{"compound": "RbH", "space_group": "R3m", "method": "DFT-r2SCAN", "static εr": 7.2}
{"compound": "Ge2SiC", "space_group": "#115", "method": "DFT-HSE06", "DOS near EF (about ±0.2 eV) [states/eV per atom]": 0.013}
{"compound": "Pt5Au", "space_group": "P4/mmm", "system": "-2.4% biaxial strain in the (001) plane", "method": "optB88-vdW", "DOS near EF (about ±0.2 eV) [states/eV per atom]": 1.463, "direction-averaged in-plane stress σip (positive for tension) [GPa]": -5.319}
{"compound": "ZnScZr2", "space_group": "#99", "system": "keeping the MgScZr2 lattice", "method": "DFT (LDA)", "DOS near EF (about ±0.2 eV) [states/eV per atom]": 1.167, "average Fermi velocity [10⁵ m/s]": 1.941}